Simulation summary

DFT-HSE06 run on InMo3C2 in P63/mmc finished: formation enthalpy = 0.05 eV per atom
DFT-r2SCAN run on AlRuCrHf in F-43m finished: formation enthalpy = -0.57 eV per atom